DFT results

corundum (Al2O3), F–Y complex (F_O–Y_Al), defect charge 0, electron spin 1/2, point symmetry ~C1 / r2SCAN on HSE06 geometries (remark: this charge is never the stable one) / total spin-up minus spin-down population of the Al atoms: 0.33 electrons / total spin-up minus spin-down population of the F atoms: 0.11 electrons / total spin-up minus spin-down population of the O atoms: 0.24 electrons / total spin-up minus spin-down population of the Y atoms: 0.31 electrons